Calculated properties

## Y5In2Bi2 in Cmce, orthorhombic
r2SCAN meta-GGA results
Curie temperature TC: 54 K
mean-field transition temperature TMF: 67 K
paramagnetic Curie temperature θp: 67 K
magnon band width: 243 meV

## AlCr2VS6 in R3, rhombohedral
r2SCAN meta-GGA results
Curie temperature TC: 152 K
mean-field transition temperature TMF: 230 K
paramagnetic Curie temperature θp: 197 K
magnon band width: 110 meV
spin-wave stiffness: 95 meV Å²
exchange stiffness coefficient: 1.8 pJ/m